ZrMnNiSi₂ (I4̄m2) by DFT-r2SCAN → largest spin moment within a sphere 2.74 μB
Ti₄V₂Sn₃C₃ (C2/c) by DFT-r2SCAN → largest spin moment within a sphere 0.64 μB, best other order less best altermagnet -6.9 meV per magnetic atom
Tl₄MoF₇ (C2/m) by r2SCAN+U → largest spin moment within a sphere 1.73 μB
V₁₂CoSn₃ (Pmmm) by DFT-r2SCAN → largest spin moment within a sphere 1.48 μB
MnRh₅Pd₂ (I4/mmm) by DFT-r2SCAN → largest spin moment within a sphere 3.63 μB
Tl2ScNpSe4 (P2/m) by r2SCAN+rVV10 → largest spin moment within a sphere 3.68 μB
CaAgF₆ (P1̄) by DFT-r2SCAN → largest spin moment within a sphere 0.35 μB
β-technetium(III) chloride by r2SCAN+rVV10 → largest spin moment within a sphere 0.71 μB
Ta2VS6 (Cm) by r2SCAN+rVV10 → largest spin moment within a sphere 1.41 μB
TiMn₂AlC₂ (P6₃/mmc) by DFT-r2SCAN → largest spin moment within a sphere 2.08 μB, mean spin splitting in the top 1 eV of filled states 0.019 eV, mean spin splitting in the bottom 1 eV of empty states 0.010 eV, largest spin polarisation of a current 0.0 %, best other order less best altermagnet 35 meV per magnetic atom
Ni3VSb2(PO4)6 (R3) by r2SCAN+U → largest spin moment within a sphere 1.75 μB
Ba₂Ni₃F₁₀ (C2/m) by r2SCAN+U → largest spin moment within a sphere 1.74 μB